Compound & System & Theory & Remark & A_iso(²⁹Si) [MHz] & Axial spin-dipolar term b of the ²⁹Si A-tensor (A∥ = a_iso + 2b) [MHz] \\
\hline
c-Si & vanadium interstitial defect, charge +1, spin 2, about D2d symmetry, nucleus: Si with 4 Si at 2.35 to 2.41 Å and 1 V at 2.74 Å, 2.74 Å from the atom with the most spin, mean of 4 alike & PBEsol on HSE06 geometries & the ground state is unsure; not a gapped ground state in this method; the isotropic part lacks core polarization & 0.95 & -2.29 \\
α-quartz O2Si & Ge-on-Si substitution complexed with the O self-interstitial, charge +2, spin 1, about C1 symmetry, nucleus: Si with 4 O at 1.55 to 1.93 Å, 2.77 Å from the atom with the most spin & HSE & the isotropic part lacks core polarization & -8.16 & -2.63 \\
4H-CSi & C on the Si site complexed with a H interstitial defect, 4H polytype, charge 0, spin 1/2, on the hexagonal site of Si, about Cs symmetry, nucleus: Si with 4 C at 1.88 to 2.00 Å, 3.19 Å from the atom with the most spin & PBEsol on HSE06 geometries & the isotropic part lacks core polarization & -82.5 & -6.08 \\
β-N4Si3 & B-on-Si substitution, charge 0, spin 1/2, about Cs symmetry, nucleus: Si with 4 N at 1.73 to 1.74 Å, 3.41 Å from the atom with the most spin, mean of 4 alike & r2SCAN on HSE06 geometries & the isotropic part lacks core polarization & 4.37 & -0.47 \\